First-principles data

[PET-OMat-S+D3(BJ) (machine-learned potential)] BeHgZnTe3 (space group Imm2): lowest optical phonon at the zone centre (negative if imaginary) = 26.82 cm⁻¹